First-principles data

At the rev-vdW-DF2 level, cyclo[C(CH)CHCHCHCH]* → CHCHCHCHCCH* on Si-terminated PtSi(011) (b < a < c) shows a stretched C–C distance of the dissociating bond in the transition state of 2.36 Å, an abs(ν_imag) at the TS, rigid slab of 373 cm-1, a q_Bader(ads) at the TS of -1.46 e and an E_ZPE(TS) − E_ZPE(IS) of -0.13 eV.
According to ωB97X-D3(BJ), the bimolecular gas-phase insertion step SiCl2 + InCl3 → In(SiCl3)Cl2 has a ΔS of reaction at 1 bar and 298 K of -160.8 J/(mol K) and a ΣZPE(products) − ΣZPE(reactants) of 6.1 kJ mol⁻¹.